rev-vdW-DF2//r²SCAN+rVV10 predicts that the reaction SiH3* → SiH2* + H* (further dissociation; following SiH4 → SiH3* + H*; the grafted Si is bonded to three Ta of the surface) on unpassivated Ta(110) surface (periodic surface cell, 1.23 nm²) (remark: not checked against measurements) has a reaction energy ΔE of -0.51 eV and a reaction energy for forming the product at the most favourable site found of -0.90 eV. rev-vdW-DF2 predicts that the reaction HCOOH* → CHOH* + O* on Ru(0001) precovered with 2.5 acac per nm² (1.59 nm² cell, acac: acetylacetonate) (remark: not checked against measurements) has an energy change of the surface reaction, each species adsorbed on its own of -0.64 eV. r²SCAN+rVV10//rev-vdW-DF2 gives the surface reaction SiClF_ads → SiCl_ads + F_ads on CoSi2(110), Co/Si termination (remark: not checked against measurements) an energy change of the surface reaction, each species adsorbed on its own of -0.37 eV. rev-vdW-DF2 gives the reaction COH* → CO* + H* on Ir(100) (remark: not checked against measurements) an energy change of the surface reaction, each species adsorbed on its own of -0.85 eV. r²SCAN+rVV10//rev-vdW-DF2 predicts that the reaction Ti(C6H6)* → Ti(cyclo[CCHCHCHCHCH])* + H* on Si/Ti-terminated C54-TiSi2(131) (axes a < b < c) (remark: this method puts whole depositions too far uphill) has an energy change of the surface reaction, each species adsorbed on its own of 0.31 eV. rev-vdW-DF2//r²SCAN+rVV10 gives the etch step F2(g) → F (on a further H) + F (on the site's own Si), with the surface's Si-Si (the named bond) and Si-H parted, which frees HF, with the surface's Si-Si formed (the first reaction of F2 near the Si-Si back bond of (*Si)(*SiH)2SiF) on Si(110) surface with each topmost Si atom bonded to one H atom (supercell cross-section 1.25 nm²) (remark: not checked against measurements) a ΔE_rxn from isolated reactants to product of -5.89 eV. r²SCAN+rVV10 gives the etch step (*Ge)GeH2F → *GeH + GeHF(g) (GeHF leaving) on Ge(111) surface with each topmost Ge atom bonded to one H atom (supercell cross-section 1.25 nm²) (remark: this method missed its lab check on desorption) a ΔE_r (final state: separated products) of 1.79 eV. optB88-vdW//rev-vdW-DF2 gives the reaction Cu(Me-amd)* → Cu(CH3NC(CH3)NCH2)* + H* on Al/Cu-terminated η2-CuAl(001) (axes b < c < a) (Me-amd: N,N'-dimethylacetamidinate) (remark: this method puts whole depositions too far uphill) an energy change of the surface reaction, each species adsorbed on its own of -0.08 eV. RPBE//rev-vdW-DF2 predicts that SiHCl3* dissociation to SiHCl2* + Cl* on the (112) face of Si-terminated tetragonal MoSi2 carrying 1.8 C6H6 per nm² (cell cross-section 1.65 nm^2) (remark: not checked against measurements; an adsorbed state may be short-lived) has an energy change of the surface reaction, each species adsorbed on its own of -0.77 eV. RPBE//rev-vdW-DF2 predicts that the reaction Al(Me-amd)(C2H5)* → Al(C2H5)* + Me-amd* on Al-terminated NiAl(100) (Me-amd: N,N'-dimethylacetamidinate) (remark: this method puts whole depositions too far uphill) has an energy change of the surface reaction, each species adsorbed on its own of -0.45 eV.